compound & symmetry & case & functional & remark & result \\
\hline
Ta5P3 & Pnma, No. 62 & - & RPBE//rev-vdW-DF2 & not checked against measurements & enthalpy of formation at 298 K from solid Ta and black phosphorus (harmonic approximation) -0.752 eV atom⁻¹ \\
non-crystalline Ta2O5 with 4.7 surface OH per nm² & - & reaction O-H* + O-Hf(NMe2)3* → (O)2Hf(NMe2)2* + HNMe2 (later ligand exchange; following O-H* + Hf(NMe2)4 → O-Hf(NMe2)3* + HNMe2; the grafted Hf is bonded to one O and one OH of the surface), in-plane supercell area 1.27 nm² & ωB97M-V//r2SCAN+rVV10 & r2SCAN+rVV10 missed its lab check on barriers; one patch of a glass that a learned potential made & forward barrier from the beginning of the reaction path 0.90 eV; reverse activation barrier measured from the adsorbed final state 1.33 eV; effective energy barrier including the desorption step (largest climb from any state to any later state) 1.86 eV \\
aqueous [TaO(C4H5O4)(OH)2(H2O)2] & - & distorted octahedral, singlet, ligand bound by 1 carboxyl O, protonated at carboxyl O; ligand, in any protonation state: succinate & B3LYP-D4/C-PCM with no outer waters & - & tantalum–carboxyl oxygen bond length 2.082 Å; Ta–O bond length for the oxo ligand 1.765 Å; Ta–O(hydroxide) bond distance 1.952 Å; shortest Ta–OH2 bond length 2.217 Å; d_max(Ta–OH2) 2.395 Å \\
non-crystalline In–Ga–Zn oxide with [In]:[Ga]:[Zn] = 1:1:2 & - & Zn atom (bonded to 5 O; to 4 O without the defect; 2.55 Å from the defect) at an O vacancy holding two H (charge +2; as one H on metal and a hydroxyl; the missing O was bonded to 1 In, 1 Ga and 2 Zn; nearest metals In at 2.0 Å, Zn at 2.2 Å, Zn at 2.4 Å, Ga at 2.6 Å and Zn at 3.5 Å) & HSE06 on r2SCAN geometries & such values missed their lab check; a learned potential made the glass; includes a lasting rearrangement of the glass & ⁶⁷Zn quadrupole coupling constant (C_Q) -24.5 MHz \\
non-crystalline In–Ga–Zn oxide with [In]:[Ga]:[Zn] = 3:1:2 & - & In atom (bonded to 5 O; 2.66 Å from the defect) at interstitial H (charge -1; as a hydroxyl; nearest metals Ga at 2.4 Å, In at 2.6 Å, In at 2.7 Å, Zn at 3.3 Å and In at 3.6 Å) & r²SCAN & such values missed their lab check, which had only other elements; a learned potential made the glass; it may ionize in a larger cell; metals trap two of the electrons, and in HSE06 such forms are almost never as stable as charge +1 & ¹¹⁵In NQCC (C_Q) 98 MHz; asymmetry ηQ of the quadrupole coupling tensor 0.62 \\
InGaZnO4 in a low-density amorphous state at 5.24 g/cm³ & - & Zn atom (bonded to 4 O; 3.91 Å from the defect) at an O vacancy (charge 0; the missing O was bonded to 2 In and 1 Ga; nearest metals In at 1.7 Å, In at 1.8 Å, Ga at 2.2 Å, Ga at 2.9 Å and In at 3.4 Å) & r²SCAN & such values missed their lab check; a learned potential made the glass & ⁶⁷Zn quadrupole coupling constant (C_Q) 28.1 MHz; asymmetry ηQ of the quadrupole coupling tensor 0.72 \\
P42/nmc-phase ZrO2 whose cation sites are 3.12% Sr and whose O sites are 1.56% vacant, the vacancies compensating the dopant & - & εxx = εyy = -3% referred to the polar phase's (111) plane, this phase's own lowest-energy orientation, one SQS realization, Zr31SrO63 & r2SCAN+rVV10 & the tetragonal cell is distorted, and is tetragonal only on average & effective coordination number of Sr 6.8; average bond length lav of Sr 2.448 Å; effective coordination number of Zr 6.4; average bond length lav of Zr 2.134 Å; effective coordination number of O 3.2; average bond length lav of O 2.139 Å \\
NiSi2 & Fm-3m, No. 225 & brittle cleavage parallel to the (110) crystallographic plane, CaF2-type, interlayer spacing of 1.90 Å at the cleavage plane, mixed Ni–Si termination on both faces & RPBE on rescaled r2SCAN geometries & not checked against measurements & relaxed W_sep (1×1 cell, total for the two surfaces) 1.943 J/m²; unrelaxed work of separation (both surfaces combined) 2.18 J/m²; rigid-block cohesive strength estimated at the separation of maximum traction in r2SCAN 20.3 GPa \\
W & Im-3m, No. 229 & relaxed [100] tensile loading at a fixed hydrostatic pressure of 8 GPa, with the pressurized crystal as the stress and strain reference & r²SCAN & - & ρv² of the slowest elastic wave at 12.5% elongation 34.8 GPa \\
MgO(111) (hydroxylated, bridging OH: 13.1 nm⁻²) & - & Cl atom (bonded to Hf; accepting an H bond from O; one of 4 alike) of intact adsorbed HfCl4, surface coverage 1.09 nm⁻² & PBEsol ΔSCF on r2SCAN+rVV10 geometries & its lab check passed, but had no case like this & Cl 2p3/2 core ionization energy (relative to the vacuum level of the surface with no adsorbate, calibrated using one experimental peak) 200.78 eV \\
the transition state of the gas-phase oxidative addition IrCl(CO)3 + H2 → IrH2Cl(CO)3 & - & singlet path & ωB97X-D3(BJ) & - & breaking H–H bond length 0.93 Å; Mayer bond index of the cleaving H–H bond 0.59; Ir-H distance (forming bond) 1.76 Å; Mayer bond order (MBO) of the Ir–H bond being formed 0.36 \\
surface decomposition of PH2* to PH* + H* on the Al termination of RuAl(100) & - & - & harmonic transition-state theory on rev-vdW-DF2 & this method missed its lab check on barriers; the saddle has no imaginary mode on a rigid slab & log₁₀ of the forward rate constant kf (s⁻¹) at 200 °C 8.6; log₁₀ of the forward rate constant kf (s⁻¹) at 300 °C 9.3; log₁₀ of the forward rate constant kf (s⁻¹) at 400 °C 9.8; common logarithm of the rate constant of the back reaction in s⁻¹ per site, at 300 °C and unit coverages 9.0 \\
Hf2Al3 & Fdd2 & - & r2SCAN+rVV10//rev-vdW-DF2 & not checked against measurements & Gf at 200 °C (harmonic phonon calculation) -0.457 eV atom⁻¹; Gf at 300 °C (harmonic phonon calculation) -0.452 eV atom⁻¹; Gf at 400 °C (harmonic phonon calculation) -0.447 eV atom⁻¹ \\
clean Si(001)-2×1 with −1.5% in-plane biaxial strain & - & reaction Ga (adatom) + Si (top layer) → Ga (top layer) + Si (adatom) (incorporation of an adatom), in-plane supercell area 2.29 nm² & HSE06-D3(BJ)//r2SCAN+rVV10 & not checked against measurements & incorporation energy (negative if favourable) 0.17 eV \\
homogeneous gas-phase protolytic reaction between TaF5 and HI producing TaF4I and HF & - & - & CCSD(T)//ωB97X-D3(BJ) & the same calculation in ωB97M-V missed its lab check on activation energies; the saddle lies below the separated products; its basis overbinds saddles with such heavy atoms, so the barrier is probably too low & enthalpic barrier at 298 K from infinitely separated reactants along the singlet reaction path 34.1 kJ/mol \\
Mo(NH3)(PF3)* dissociation to Mo(NH2)(PF3)* and H* on the Mo/N termination of β-Mo2N(001) & - & - & harmonic transition-state theory on rev-vdW-DF2 & this method missed its lab check on barriers & log₁₀ of the forward rate constant kf (s⁻¹) at 200 °C 6.5; log₁₀ of the forward rate constant kf (s⁻¹) at 300 °C 7.5; log₁₀ of the forward rate constant kf (s⁻¹) at 400 °C 8.2; common logarithm of the rate constant of the back reaction in s⁻¹ per site, at 300 °C and unit coverages -1.6 \\